DFT results

TaO2F in Pmma, no spin; r2SCAN+rVV10; ΔHf: -3.26 eV per atom
interface between Ge7Sn and underlying SiGe3 held at −1.2% strain; VASP (PBE) (remark: positive if it keeps its carrier in the second material); VBM offset: -0.448 eV; conduction band offset (CBO): -0.264 eV